Simulation summary

We ran r²SCAN+rVV10 with HSE06 band edges on B vacancy in RbBSe3 in P21/c (remark: further charges may be stable) and found that its zero phonon line (electron capture at charge 0) is 1.54 eV, its relaxation energy (electron capture at charge 0) is 0.58 eV, its mean phonon energy (electron capture at charge 0) is 24 meV, its lower bound on the Huang Rhys factor (electron capture at charge 0) is 24.6, its classical barrier to nonradiative capture (electron capture at charge 0) is 0.40 eV and its emission peak if radiative (electron capture at charge 0) is 0.96 eV. When the (100) facet of barium iridium phosphide BaIrP in P2$_{1}$3 (Ir termination above Ba) is calculated with r2SCAN meta-GGA, the outer atoms move out from slab middle (Ir) is -0.51 Å. When Ca on K's site in KBH4 in P42/nmc is calculated with r²SCAN with HSE06 band edges (remark: further charges may be stable), the emission width at 300 K (hole capture at charge 0) is 0.58 eV. We ran HSE06 hybrid DFT on a (101)-oriented heterosite iron phosphate surface (2 O termination above O, from the bulk band edges) and found that its ionization energy is 9.23 eV. When a random solid solution of Sr$_{0.1}$Ca$_{0.9}$WO$_{4}$ in I4$_{1}$/a is calculated with r2SCAN meta-GGA, the volume is 13.2 Å³/atom. When interstitial C next to interstitial H in diamond cubic Si in Fd-3m is calculated with HSE06 hybrid DFT, the binding energy (positive if they attract) (Fermi level at the valence band's top) is 2.07 eV, the binding energy (positive if they attract) (Fermi level at mid-gap) is 2.40 eV, the binding energy (positive if they attract) (Fermi level at the conduction band's bottom) is 2.22 eV and the binding energy (positive if they attract) (between neutral defects) is 2.76 eV. When the (100) facet of Na$_{2}$UO$_{2}$(BO$_{3}$) in Cmcm (NaO termination above UO$_{3}$B) is calculated with r²SCAN+U, the outer atoms move out from slab middle (O) is 0.03 Å and the outer atoms move out from slab middle (Na) is -0.18 Å. We ran r²SCAN with HSE06 band edges on a vacant Ba site in pabstite (BaSnSi₃O₉) (at the defect's most favorable μ limit) (remark: further charges may be stable) and found that its formation energy with Fermi level in mid gap is 2.12 eV.